crystal; case; functional; remark; result
pristine (110) face of RuAl; ordered monolayer of the phosphonic acid C11H23O3P (R-PO(OH)2 → RPO3H* + ½ H2, R = undec-10-enyl); BEEF-vdW on rev-vdW-DF2 geometries; "not checked against measurements; r2SCAN+rVV10's magnetism here may be an artefact; a small difference, which magnifies errors"; differential reaction energy per molecule from 3.19 to 3.99 molecules/nm² (negative = favorable) -1.1 eV
clean Al(111); ordered monolayer of the phosphonic acid C8H19O3P (R-PO(OH)2 → RPO3* + H2, R = octyl); BEEF-vdW on rev-vdW-DF2 geometries; "not checked against measurements; a thicker slab binds a little more weakly; a small difference, which magnifies errors"; differential reaction energy per molecule from 3.63 to 4.15 molecules/nm² (negative = favorable) -3.0 eV
hydroxylated wurtzite ZnO(0001), with 5.6 bridging OH per nm²; ordered monolayer of the aminosilane C22H49NSi (O-H* + R-SiMe2(NMe2) → O-SiMe2R* + HNMe2, R = octadecyl); optB88-vdW on rev-vdW-DF2 geometries; "not checked against measurements; the polar slab has an unscreened field; a small difference, which magnifies errors"; differential reaction energy per molecule from 2.22 to 2.77 molecules/nm² (negative = favorable) -3.3 eV
clean Pt(111); ordered monolayer of the thiol C6H5F9S (R-SH → RS* + ½ H2, R = 1H,1H,2H,2H-perfluorohexyl); rev-vdW-DF2; "not checked against measurements; a small difference, which magnifies errors"; "differential reaction energy per molecule from 2.50 to 3.00 molecules/nm² (negative = favorable) -1.6 eV; differential reaction energy per molecule from 3.00 to 3.75 molecules/nm² (negative = favorable) -1.9 eV"